{"formula": "the reaction CH2CH(CH2)O* → CH2CH(CH)O* + H* on Mo(321)", "xc": "optB88-vdW//rev-vdW-DF2", "remark": "not checked against measurements", "ΔE of reaction with adsorbates at infinite separation [eV]": -0.17}
{"formula": "formation of RuO* and chd* from RuO(chd)* on the Ru(10-11) facet", "case": "chd: 1,3-cyclohexadiene", "xc": "RPBE//rev-vdW-DF2", "remark": "this method puts whole depositions too far uphill", "ΔE of reaction with adsorbates at infinite separation [eV]": 0.10}
{"formula": "hydroxylated m-ZrO2(-111) with 4.5 bridging OH groups per nm²", "case": "reaction O-H* + (O)2Zr(NMe2)2* → (O)3Zr(NMe2)* + HNMe2 (later ligand exchange; following O-H* + Zr(NMe2)4 → O-Zr(NMe2)3* + HNMe2 and then O-H* + O-Zr(NMe2)3* → (O)2Zr(NMe2)2* + HNMe2; the grafted Zr is bonded to four O of the surface), 1.33 nm² surface cell", "xc": "ωB97M-V//r2SCAN+rVV10", "remark": "not checked against measurements; may be largely strain; the initial surface has a lower form", "reaction energy with products at infinite separation [eV]": 1.60, "ΔE(ads. products), pre-desorption reaction energy [eV]": -0.10}
{"formula": "non-crystalline SiO2", "case": "reaction Si-O + H2O → Si-OH + H-O of one molecule with one Si-O bond, at a typical Si–O–Si linkage of 128°, breaking bond 1.62 Å, target Si bonded to 4 O, leaving O to 2 Si", "xc": "PBE0-D3(BJ) on r2SCAN+rVV10 geometries", "remark": "the same calculation in r2SCAN+rVV10 missed its lab check on reaction energies; a learned potential made the glass", "ΔEr with respect to the isolated gas molecule and the empty glass host (exothermic if < 0) [eV]": 0.68}
{"formula": "bare W(110)", "case": "reaction triazole → C2H2N3* + H* (by C-H scission; triazole = 1,2,4-triazole), 1.13 nm² cell", "xc": "optB88-vdW//r2SCAN+rVV10", "remark": "not checked against measurements", "E(adsorbed products) − E(separated reactants) [eV]": -2.32}
{"formula": "Si(111), with one H on each top Si atom", "case": "etch step (*Si)SiCl3 + Cl(g) → *Si• + SiCl4(g) (Cl• breaking the last Si-Si back bond; once the site has reacted with 2 HCl), 1.15 nm² cell", "xc": "r2SCAN+rVV10", "remark": "not checked against measurements; the path was followed in a higher electronic state; without the halogen atom's spin-orbit coupling", "reaction energy before product desorption, relative to the separated reactants [eV]": -3.09}
{"formula": "aminated monoclinic HfO2(001), with 3.8 bridging NH2 and 3.8 bridging OH per nm²", "case": "etch step HBr(g) → Br (on 1 Hf) + H (on 1 O) (HBr splitting its H-Br bond, starting over Hf and O), 1.06 nm² cell", "xc": "ωB97M-V//r2SCAN+rVV10", "remark": "not checked against measurements; the surface is metastable, as it has a lower form", "reaction energy with the separated reactants as the zero of energy [eV]": -1.58}
{"formula": "reaction cyclo[C(CH3)CH2CH2CHCH]* → MeCpH* + H* on Ir(111)", "case": "MeCpH: 1-methylcyclopentadiene", "xc": "RPBE//rev-vdW-DF2", "remark": "not checked against measurements", "ΔE of reaction with adsorbates at infinite separation [eV]": -0.37}
{"formula": "elementary step SiHCH3* + * → SiCH3* + H* on Mo3Si(110) with Si termination", "xc": "rev-vdW-DF2", "remark": "not checked against measurements", "ΔE of reaction with adsorbates at infinite separation [eV]": 0.25}
{"formula": "H-covered Si0.5Ge0.5(100)-(2×1) in which both atoms of every dimer carry one H each", "case": "reaction Si-H* + SiMe3(NMe2) → Si-NMe2* + SiHMe3 (SiMe3(NMe2) = (dimethylamino)trimethylsilane), 1.22 nm² supercell", "xc": "HSE06-D3(BJ)//r2SCAN+rVV10", "remark": "not checked against measurements; one random arrangement of the alloy", "E(adsorbed products) − E(separated reactants) [eV]": -0.51, "reaction energy to the fully separated products, referenced to the separated reactants [eV]": -0.15, "energy of desorption of the volatile product [eV]": 0.36}
{"formula": "splitting of adsorbed SiBrCl3 into adsorbed SiBrCl2 and one chlorine adatom on the silicon-terminated (210) face of TiSi (axis lengths b < c < a)", "xc": "RPBE//rev-vdW-DF2", "remark": "not checked against measurements", "ΔE of reaction with adsorbates at infinite separation [eV]": -1.27}
{"formula": "disordered RuO2 layer on Ru(0001), with 3.8 OH per nm² (a model of ruthenium's native oxide)", "case": "reaction TiCl4 → TiCl3* + Cl*, 1.57 nm² supercell", "xc": "r2SCAN+rVV10", "remark": "not checked against measurements; a structure isn't fully relaxed; one patch of a glass that a learned potential made; the reference surface relaxed to a lower form", "annealed-surface reaction energy, separated reactants to adsorbed products [eV]": -1.54}
{"formula": "bond scission of adsorbed CF4 that gives CF3* and F* on copper (111)", "xc": "rev-vdW-DF2", "remark": "not checked against measurements", "ΔE of reaction with adsorbates at infinite separation [eV]": 0.23}
{"formula": "the reaction Rh(hfac)* → Rh(CF3C(O)CC(CF3)O)* + H* on Rh(211)", "case": "hfac: hexafluoroacetylacetonate", "xc": "rev-vdW-DF2", "remark": "this method puts whole depositions too far uphill", "ΔE of reaction with adsorbates at infinite separation [eV]": 0.05}
{"formula": "reaction Ta(N(CH3)2)N* → TaN* + N(CH3)2* on N-terminated ε-TaN(10-11)", "xc": "optB88-vdW//rev-vdW-DF2", "remark": "this method puts whole depositions too far uphill", "ΔE of reaction with adsorbates at infinite separation [eV]": 0.07}
{"formula": "elementary step SiClI3* + * → SiI3* + Cl* on NbSi2(10-12) with Si termination", "xc": "optB88-vdW//rev-vdW-DF2", "remark": "not checked against measurements", "ΔE of reaction with adsorbates at infinite separation [eV]": -1.35}
{"formula": "CH3CH2NHCH3(ads) → CH3NHCH2CH2(ads) + H(ads) on NiSi(111) with mixed Ni/Si termination", "xc": "r2SCAN+rVV10//rev-vdW-DF2", "remark": "not checked against measurements", "ΔE of reaction with adsorbates at infinite separation [eV]": -0.64}
{"formula": "reaction HCl* → Cl* + H* on Al/Ni-terminated NiAl(110) precovered with 8.5 O per nm²", "case": "surface cell area 0.94 nm²", "xc": "rev-vdW-DF2", "remark": "not checked against measurements; the surface itself rearranges; the layer rearranges into a higher form than its reference, and a lower one may exist", "ΔE of reaction with adsorbates at infinite separation [eV]": -0.48}
{"formula": "COOH(a) → CO2(a) + H(a) on the Al-terminated (001) face of θ-CuAl2", "xc": "rev-vdW-DF2", "remark": "not checked against measurements", "ΔE of reaction with adsorbates at infinite separation [eV]": -0.67}
{"formula": "a-Si2N2O with mixed termination (1.7 NH2 + 3.4 OH + 3.4 NH per nm²)", "case": "reaction Ru(tmm)(CO)3 → Ru(tmm)(CO)2* + CO (Ru(tmm)(CO)3 = tricarbonyl(trimethylenemethane)ruthenium) at a full inhibitor layer of (dimethylamino)trimethylsilane (bound by SiMe3(NMe2) + H* → SiC3H9* + C2H7N; 2.5 per nm²), 1.18 nm² supercell", "xc": "ωB97M-V//r2SCAN+rVV10", "remark": "not checked against measurements; a spectator ligand has slipped on or left its metal; its edge-sharing tetrahedra may be unusually reactive; one patch of a glass that a learned potential made; the slab has a lower form", "E(adsorbed products) − E(separated reactants) [eV]": 1.79, "reaction energy to the fully separated products, referenced to the separated reactants [eV]": 1.93}
{"formula": "the reaction AlH2(Me-amd)* → AlH(Me-amd)* + H* on Al/Sc-terminated Al3Sc(111)", "case": "Me-amd: N,N'-dimethylacetamidinate", "xc": "optB88-vdW//rev-vdW-DF2", "remark": "this method puts whole depositions too far uphill", "ΔE of reaction with adsorbates at infinite separation [eV]": -0.68}
{"formula": "reaction Rh(C2H4)2(Cp)* → Rh(cyclo[CCHCHCHCH])(C2H4)2* + H* on Si-terminated MnP-type RhSi(011) (axes b < a < c)", "xc": "optB88-vdW//rev-vdW-DF2", "remark": "this method puts whole depositions too far uphill", "ΔE of reaction with adsorbates at infinite separation [eV]": -0.95}
{"formula": "reaction Mo(NH3)* → Mo* + NH3* on Mo/N-terminated β-Mo2N(001)", "xc": "RPBE//rev-vdW-DF2", "remark": "this method puts whole depositions too far uphill; the program warned about an electronic state", "ΔE of reaction with adsorbates at infinite separation [eV]": 0.28}
{"formula": "non-crystalline AlN", "case": "reaction Al-N + H2 → Al-H + H-N of one molecule with one Al-N bond, lowest obtained in a survey of bonds of the same type", "xc": "PBE0-D3(BJ) on r2SCAN+rVV10 geometries", "remark": "the same calculation in r2SCAN+rVV10 missed its lab check on reaction energies; a learned potential made the glass; the search is unsure in glasses with a metal; the attacked bond doesn't fully break", "ΔEr with respect to the isolated gas molecule and the empty glass host (exothermic if < 0) [eV]": -1.20}